Computed values

At the RPBE level, W at the (10-13)[1-210] symmetric tilt grain boundary in hcp Ru (one solute atom per 0.67 nm²) (remark: the same calculation in r2SCAN missed its lab check) shows a solute segregation energy to the lowest-energy site from a substitutional site in bulk Ru (negative if bound) of -0.25 eV.